formula  symmetry  case  method  remark  calculated Eg [eV]
Mg2HgZnSe4(100)  I-42m  14.8 Å thick film  HSEsol  -  2.1
NaLi2LaP2(11-20)  P-3m1  10.7 Å thick film  optB88-vdW  -  1.0
diindium sulfide (In2S)  P21/m  -  HSE06  -  0.0
TaPd2Cu  P4/mmm  (110) surface, 10.0 Å film  rMS-RPBEl  -  0.0
BaPbMgN6Ge6O6  R3  -  HSE12s  -  4.3
TiFe2Zn20  Fd-3m  -  PBEsol  -  0.0
Li3AlGa2O6  Cm  -  r2SCAN  -  1.8
KAg3Te2  C2/m  -  HSE06  -  1.0
RbAmO2F2  R-3m  -  PBEsol  doubtful  0.0
Sc6Al2O  Fm-3m  (111) surface, 5.1 Å film  r2SCAN  -  0.0
TaNb3Se3S3  Pm  -  HSE06  -  0.0
Ti2RhC(11-20)  R-3m  5.9 Å thick film  r2SCAN+SOC  -  0.0
BaMnP2Se8  P-3  -  HSE06  doubtful: the gap is so narrow that the bands may be crossed or inverted  0.1
BaCaAu2(110)  Fm-3m  5.3 Å thick film  LDA  -  0.0
Tl2HSBr  P21/m  (100) surface, 18.0 Å film  r2SCAN+rVV10+SOC  -  1.9
BeZnSn2As4  I-42m  (100) surface, 14.4 Å film  HSE06  -  0.3